DFT results

Crystal  Theory  Energy relative to the initial configuration [eV]
Si: the Si(001) surface with 1 B, 1 Cl and 4 H added, structure 3e1a5e  Ours   (PBEsol)  0.60